[DFT-PBEsol] Li2ZnSiS4 (space group I-4), (100) surface, 8.3 Å film: electron affinity = 3.28 eV
[DFT-PBEsol] (100)-oriented Ba2NiB2O6 surface (space group No. 12), 12.3 Å film: electron affinity = 2.89 eV
[DFT (r2SCAN)] InGaSe3 (space group No. 12), free-standing 2D crystal, 1 layer: electron affinity = 4.81 eV
[optB88-vdW] (100)-oriented AgPS surface (space group No. 62), 11.8 Å film: electron affinity = 4.58 eV